First-principles data

We ran DFT-PBEsol on TiNb2Ru4Al intermetallic in R-3m and found that its density of states within about 0.4 eV of the Fermi level is 0.571 states/eV per atom.
We ran DFT-PBEsol on a neutral Fe vacancy in Sc2FePt in Fm-3m (32-atom cell) and found that its density of states within about 0.4 eV of the Fermi level is 0.586 states/eV per atom, its spin polarisation near the Fermi level is 5.12 % and its largest spin moment on one atom is 0.524 μB.
When a Ca-for-Sr substitution (Ca_{Sr}) in SrZn2Al6 intermetallic in P4/mmm (1 of 4 replaced) is calculated with DFT (r2SCAN) (remark: doubtful), the density of states within about 0.4 eV of the Fermi level is 0.376 states/eV per atom.
When a Hg-for-Ga substitution (Hg_{Ga}) in Sc2Ag3Ga2 intermetallic in C2/m (1 of 8 replaced) is calculated with r2SCAN-L, the density of states within about 0.4 eV of the Fermi level is 0.570 states/eV per atom.
We ran DFT-PBEsol on a Pd-for-Pt substitution (Pd_{Pt}) (site 2 of 3) in MoPt5Cu4 intermetallic in P4/mmm (20% Pd substitution) and found that its density of states within about 0.4 eV of the Fermi level is 0.887 states/eV per atom.
When SrIr2Zn intermetallic in R-3m is calculated with hybrid DFT (HSE06), the density of states within about 0.4 eV of the Fermi level is 0.480 states/eV per atom.
We ran optPBE-vdW on W substituting for Ti in Mg2TiPd9 in P4/mmm (1 in 4) and found that its density of states within about 0.4 eV of the Fermi level is 0.820 states/eV per atom.
When a Pd-for-Cu substitution (Pd_{Cu}) in Ti3WCu2 intermetallic in P4/mmm (12.5% Pd substitution) is calculated with r2SCAN+SOC, the density of states within about 0.4 eV of the Fermi level is 1.058 states/eV per atom.
When a neutral Pd vacancy (site 3 of 3) in La2Pd4Ga3Al in P-4m2 (30-atom cell) is calculated with hybrid DFT (HSE06), the density of states within about 0.4 eV of the Fermi level is 0.563 states/eV per atom.
When a neutral Zn vacancy defect (Vac_{Zn}) in Y3PdZn2 intermetallic in P4/mmm (24-atom supercell) is calculated with DFT (r2SCAN), the density of states within about 0.4 eV of the Fermi level is 0.688 states/eV per atom.
We ran OFR2 on a Cd-for-Pt substitution (Cd_{Pt}) in Pt2Si3 (platinum silicide) in P6_3/mmc (1 of 12 replaced) and found that its density of states within about 0.4 eV of the Fermi level is 0.286 states/eV per atom.
When a neutral Co vacancy defect (Vac_{Co}) in CuCo2O4 spinel (28-atom supercell) is calculated with r2SCAN+rVV10, the density of states within about 0.4 eV of the Fermi level is 0.519 states/eV per atom, the spin polarisation near the Fermi level is -55.29 %, the net spin moment of the cell is 6.986 μB and the largest spin moment on one atom is 0.552 μB.
When Au substituting for Cu in Ti3Co2Cu3 in P-62m (1 in 9) is calculated with DFT (LDA), the density of states within about 0.4 eV of the Fermi level is 0.728 states/eV per atom.
We ran OFR2 on Sn substituting for Pd in Pd2In3 in P-3m1 (16.7% Sn) and found that its density of states within about 0.4 eV of the Fermi level is 0.364 states/eV per atom.
When a neutral S vacancy in Zr5Sn3S in P63/mcm (36-atom cell) is calculated with hybrid DFT (HSE06) (remark: doubtful: the average over energy may be far from the value at the Fermi level itself, and can even change the other way), the density of states within about 0.4 eV of the Fermi level is 0.397 states/eV per atom.
When a F-for-O substitution (F_{O}) in infinite-layer SrCuO2 (1 of 16 replaced) is calculated with HISS, the density of states within about 0.4 eV of the Fermi level is 0.124 states/eV per atom.
When V5Al2C3 (vanadium aluminum carbide) in R-3m is calculated with v2-sregTM, the density of states within about 0.4 eV of the Fermi level is 0.508 states/eV per atom.
When a Co-for-Ni substitution (Co_{Ni}) in NiSi2 (nickel silicide) in I4/mmm (-0.75% (001) epitaxial strain, dopant fraction 1/8) is calculated with WC, the density of states within about 0.4 eV of the Fermi level is 0.255 states/eV per atom.
When Ta substituting for Sc in CaScSn6 in P4/mmm (1 in 4) is calculated with optB88-vdW, the density of states within about 0.4 eV of the Fermi level is 0.501 states/eV per atom.
We ran OFR2 on a neutral Yb vacancy defect (Vac_{Yb}) in YbB2 (ytterbium boride) in P6/mmm (54-atom supercell) and found that its density of states within about 0.4 eV of the Fermi level is 0.360 states/eV per atom.
When a Co-for-Cu substitution (Co_{Cu}) in CaMg2Cu2 intermetallic in I4/mmm (1 of 10 replaced) is calculated with HSE12s, the density of states within about 0.4 eV of the Fermi level is 0.406 states/eV per atom.
When MnCoAl12 intermetallic in Amm2 is calculated with SG4, the density of states within about 0.4 eV of the Fermi level is 0.347 states/eV per atom.
When a Sc-for-Ta substitution (Sc_{Ta}) in C15 TaV2 (12.5% Sc substitution) is calculated with hybrid DFT (HSE06), the density of states within about 0.4 eV of the Fermi level is 1.034 states/eV per atom.
We ran WC on neutral vanadium on the Ta site in TaVSi (tantalum vanadium silicide) in P-62m (27-atom supercell) and found that its density of states within about 0.4 eV of the Fermi level is 0.758 states/eV per atom, its spin polarisation near the Fermi level is -16.89 %, its net spin moment of the cell is 8.57 μB and its largest spin moment on one atom is 0.975 μB.